Computed values

We ran r²SCAN on ZrZnGa4Al10 in P4/mmm and found that its smallest principal value of the phonon-limited resistivity tensor at room temperature is 7.96 μΩ-cm, its resistivity anisotropy ρ_max/ρ_min is 2.65, its electrical resistivity due to phonon scattering at 77 K, calculated with Ziman's formula and the r2SCAN functional is 1.41 μΩ-cm, its temperature coefficient of the phonon-limited resistivity at room temperature in r2SCAN is 0.374 % per K, its Drude mean free time of electrons at room temperature from the r2SCAN functional is 9.8 fs and its r2SCAN plasma frequency is 7.06 eV.
When Sr9O7 in P-3m1 (spin-orbit: if heavy) is calculated with r²SCAN, the smallest principal value of the phonon-limited resistivity tensor at room temperature is 42.91 μΩ-cm, the resistivity anisotropy ρ_max/ρ_min is 342.30, the Ziman resistivity ρ_e-ph at T = 77 K (r²SCAN plus SOC correction, if any) is 9.61 μΩ-cm, the (1/ρ)(dρ/dT) of the phonon-limited resistivity at room temperature in r2SCAN with any SOC correction is 0.375 % per K, the r2SCAN Drude scattering time τ of electrons at room temperature, including any SOC correction is 31.0 fs and the r2SCAN plasma energy including any spin-orbit correction is 1.57 eV.
When Co4Ni4Pd in No. 139 is calculated with PBEsol, the smallest principal value of the phonon-limited resistivity tensor at room temperature is 2.31 μΩ-cm, the average current spin polarisation with electron–phonon scattering alone is 95 %, the absolute value of the average spin polarisation of the phonon-limited current is 95 % and the maximum spin polarization of the phonon-limited current over all directions is 96 %.
We ran r²SCAN on Y2N in No. 166 and found that its smallest principal value of the phonon-limited resistivity tensor at room temperature is 34.68 μΩ-cm.
We ran r²SCAN on YCu6Si2 in No. 123 (spin-orbit: if heavy) and found that its smallest principal value of the phonon-limited resistivity tensor at room temperature is 9.49 μΩ-cm, its resistivity anisotropy ρ_max/ρ_min is 1.18, its Ziman resistivity ρ_e-ph at T = 77 K (r²SCAN plus SOC correction, if any) is 1.65 μΩ-cm, its (1/ρ)(dρ/dT) of the phonon-limited resistivity at room temperature in r2SCAN with any SOC correction is 0.370 % per K, its r2SCAN Drude scattering time τ of electrons at room temperature, including any SOC correction is 14.1 fs and its r2SCAN plasma energy including any spin-orbit correction is 5.73 eV.
When YRh3Ga2 in No. 74 is calculated with r²SCAN, the smallest principal value of the phonon-limited resistivity tensor at room temperature is 9.03 μΩ-cm, the resistivity anisotropy ρ_max/ρ_min is 7.73, the electrical resistivity due to phonon scattering at 77 K, calculated with Ziman's formula and the r2SCAN functional is 4.02 μΩ-cm, the temperature coefficient of the phonon-limited resistivity at room temperature in r2SCAN is 0.352 % per K, the Drude mean free time of electrons at room temperature from the r2SCAN functional is 10.5 fs and the r2SCAN plasma frequency is 4.68 eV.
When RbAg3Au2 in P6/mmm is calculated with r²SCAN, the smallest principal value of the phonon-limited resistivity tensor at room temperature is 4.74 μΩ-cm, the resistivity anisotropy ρ_max/ρ_min is 3.14, the electrical resistivity due to phonon scattering at 77 K, calculated with Ziman's formula and the r2SCAN functional is 1.96 μΩ-cm, the temperature coefficient of the phonon-limited resistivity at room temperature in r2SCAN is 0.340 % per K, the Drude mean free time of electrons at room temperature from the r2SCAN functional is 17.8 fs and the r2SCAN plasma frequency is 5.63 eV.
When Rb3Zn4As4I in No. 123 is calculated with r²SCAN, the smallest principal value of the phonon-limited resistivity tensor at room temperature is 25.42 μΩ-cm, the resistivity anisotropy ρ_max/ρ_min is 407.20, the electrical resistivity due to phonon scattering at 77 K, calculated with Ziman's formula and the r2SCAN functional is 7.45 μΩ-cm, the temperature coefficient of the phonon-limited resistivity at room temperature in r2SCAN is 0.348 % per K, the Drude mean free time of electrons at room temperature from the r2SCAN functional is 12.4 fs and the r2SCAN plasma frequency is 3.22 eV.
When GdMnNi2Cu2 in Imm2 is calculated with PBEsol, the smallest principal value of the phonon-limited resistivity tensor at room temperature is 18.76 μΩ-cm, the average current spin polarisation with electron–phonon scattering alone is -38 %, the absolute value of the average spin polarisation of the phonon-limited current is 38 % and the maximum spin polarization of the phonon-limited current over all directions is 39 %.
We ran r²SCAN on Li2Y2MgZr3N7 in No. 160 (spin-orbit: if heavy) and found that its smallest principal value of the phonon-limited resistivity tensor at room temperature is 34.75 μΩ-cm, its resistivity anisotropy ρ_max/ρ_min is 76.39, its Ziman resistivity ρ_e-ph at T = 77 K (r²SCAN plus SOC correction, if any) is 3.19 μΩ-cm, its (1/ρ)(dρ/dT) of the phonon-limited resistivity at room temperature in r2SCAN with any SOC correction is 0.469 % per K, its r2SCAN Drude scattering time τ of electrons at room temperature, including any SOC correction is 11.1 fs and its r2SCAN plasma energy including any spin-orbit correction is 2.92 eV.
We ran r²SCAN on Ti2SiN in No. 194 (spin-orbit: if heavy) and found that its smallest principal value of the phonon-limited resistivity tensor at room temperature is 9.59 μΩ-cm, its resistivity anisotropy ρ_max/ρ_min is 4.52, its Ziman resistivity ρ_e-ph at T = 77 K (r²SCAN plus SOC correction, if any) is 1.14 μΩ-cm, its (1/ρ)(dρ/dT) of the phonon-limited resistivity at room temperature in r2SCAN with any SOC correction is 0.434 % per K, its r2SCAN Drude scattering time τ of electrons at room temperature, including any SOC correction is 15.5 fs and its r2SCAN plasma energy including any spin-orbit correction is 4.94 eV.
We ran PBEsol on Li3Pd4Be16Al in No. 215 and found that its smallest principal value of the phonon-limited resistivity tensor at room temperature is 13.61 μΩ-cm, its resistivity anisotropy ρ_max/ρ_min is 1.00, its ρ_ph(77 K) from Ziman's resistivity formula is 0.71 μΩ-cm, its phonon-limited (1/ρ)(dρ/dT) at room temperature is 0.510 % per K, its electron momentum relaxation time at room temperature (Drude model) is 23.1 fs and its ħω_p (PBEsol) is 3.95 eV.
When FeNi8 in No. 139 is calculated with PBEsol, the smallest principal value of the phonon-limited resistivity tensor at room temperature is 1.92 μΩ-cm, the average current spin polarisation with electron–phonon scattering alone is 84 %, the absolute value of the average spin polarisation of the phonon-limited current is 84 % and the maximum spin polarization of the phonon-limited current over all directions is 84 %.
When Mg7In4 in No. 187 is calculated with r²SCAN, the smallest principal value of the phonon-limited resistivity tensor at room temperature is 9.15 μΩ-cm.
We ran PBEsol on Hf2Co7 in No. 69 and found that its smallest principal value of the phonon-limited resistivity tensor at room temperature is 32.20 μΩ-cm, its average current spin polarisation with electron–phonon scattering alone is 82 %, its absolute value of the average spin polarisation of the phonon-limited current is 82 % and its maximum spin polarization of the phonon-limited current over all directions is 84 %.
When Sr2C12HF in No. 187 is calculated with r²SCAN, the smallest principal value of the phonon-limited resistivity tensor at room temperature is 6.36 μΩ-cm.
We ran PBEsol on L12 Fe3Ge and found that its smallest principal value of the phonon-limited resistivity tensor at room temperature is 23.71 μΩ-cm, its average current spin polarisation with electron–phonon scattering alone is 37 %, its absolute value of the average spin polarisation of the phonon-limited current is 37 % and its maximum spin polarization of the phonon-limited current over all directions is 37 %.
We ran r²SCAN on Ti3Mo5Rh2 in No. 123 (spin-orbit: if heavy) and found that its smallest principal value of the phonon-limited resistivity tensor at room temperature is 33.78 μΩ-cm, its resistivity anisotropy ρ_max/ρ_min is 2.67, its Ziman resistivity ρ_e-ph at T = 77 K (r²SCAN plus SOC correction, if any) is 6.28 μΩ-cm, its (1/ρ)(dρ/dT) of the phonon-limited resistivity at room temperature in r2SCAN with any SOC correction is 0.367 % per K, its r2SCAN Drude scattering time τ of electrons at room temperature, including any SOC correction is 7.5 fs and its r2SCAN plasma energy including any spin-orbit correction is 3.90 eV.
When VFe2Co in F-43m is calculated with PBEsol, the smallest principal value of the phonon-limited resistivity tensor at room temperature is 42.46 μΩ-cm, the average current spin polarisation with electron–phonon scattering alone is 23 %, the absolute value of the average spin polarisation of the phonon-limited current is 23 % and the maximum spin polarization of the phonon-limited current over all directions is 23 %.
We ran r²SCAN on In3Se4 in No. 166 and found that its smallest principal value of the phonon-limited resistivity tensor at room temperature is 70.63 μΩ-cm.
When hexagonal Fe3Sn is calculated with PBEsol, the smallest principal value of the phonon-limited resistivity tensor at room temperature is 13.18 μΩ-cm, the average current spin polarisation with electron–phonon scattering alone is 55 %, the absolute value of the average spin polarisation of the phonon-limited current is 55 % and the maximum spin polarization of the phonon-limited current over all directions is 56 %.
We ran PBEsol on MoPt2 in Immm and found that its smallest principal value of the phonon-limited resistivity tensor at room temperature is 8.90 μΩ-cm, its resistivity anisotropy ρ_max/ρ_min is 2.79, its ρ_ph(77 K) from Ziman's resistivity formula is 2.28 μΩ-cm, its phonon-limited (1/ρ)(dρ/dT) at room temperature is 0.359 % per K, its electron momentum relaxation time at room temperature (Drude model) is 9.4 fs and its ħω_p (PBEsol) is 6.06 eV.
We ran r²SCAN on Ti2Ag5B2 in No. 164 (spin-orbit: if heavy) and found that its smallest principal value of the phonon-limited resistivity tensor at room temperature is 4.82 μΩ-cm, its resistivity anisotropy ρ_max/ρ_min is 14.98, its Ziman resistivity ρ_e-ph at T = 77 K (r²SCAN plus SOC correction, if any) is 1.08 μΩ-cm, its (1/ρ)(dρ/dT) of the phonon-limited resistivity at room temperature in r2SCAN with any SOC correction is 0.378 % per K, its r2SCAN Drude scattering time τ of electrons at room temperature, including any SOC correction is 28.1 fs and its r2SCAN plasma energy including any spin-orbit correction is 4.98 eV.
When HfMn2FeCo4 in No. 123 is calculated with PBEsol, the smallest principal value of the phonon-limited resistivity tensor at room temperature is 14.21 μΩ-cm, the average current spin polarisation with electron–phonon scattering alone is -1 %, the absolute value of the average spin polarisation of the phonon-limited current is 1 % and the maximum spin polarization of the phonon-limited current over all directions is 4 %.